With rev-vdW-DF2//r2SCAN+rVV10, we obtain for bis(cyclopentadienyl)dimethylhafnium adsorbed on a full inhibitor layer of trimethoxy(propyl)silane (bound by Si(nPr)(OMe)3 + H* → SiC5H13O2* + CH4O; 2.8 per nm²), less one molecule per cell, on amorphous SiO2 with 4.1 OH per nm² (1.45 nm² cell) (remark: not checked against measurements; one patch of a glass that a learned potential made; the slab has a lower form) an adsorption energy for molecular (undissociated) adsorption, negative if favourable of -0.72 eV.

Calculations on bis(ethylcyclopentadienyl)ruthenium adsorbed on a full inhibitor layer of (dimethylamino)trimethylsilane (bound by SiMe3(NMe2) + H* → SiC3H9* + C2H7N; 2.5 per nm²), less one molecule per cell, on amorphous HfO2 surface bearing 6.7 OH groups per nm² (1.19 nm² cell) with rev-vdW-DF2//r2SCAN+rVV10 (remark: not checked against measurements; one patch of a glass that a learned potential made) yield an adsorption energy for molecular (undissociated) adsorption, negative if favourable of -0.91 eV.

Calculations on bis(tert-butylimido)bis(dimethylamido)molybdenum adsorbed on a full inhibitor layer of butylphosphonic acid (bound by BuPO3H2 + OH* → PC4H10O3* + H2O; 5.4 per nm²) on amorphous Al2O3 surface bearing 7.2 OH groups per nm² (1.11 nm² cell) with optB88-vdW//r2SCAN+rVV10 (remark: not checked against measurements; crowded by its periodic images; one patch of a glass that a learned potential made; the reference layer relaxed to a lower form; the slab has a lower form) yield an adsorption energy for molecular (undissociated) adsorption, negative if favourable of -1.14 eV.

With rev-vdW-DF2//r2SCAN+rVV10, we obtain for tetrakis(dimethylamido)hafnium adsorbed on Ru(0001), with a quarter layer of O in hcp hollows (2×2) (1.01 nm² cell) (remark: not checked against measurements; crowded by its periodic images) an adsorption energy for molecular (undissociated) adsorption, negative if favourable of -2.64 eV.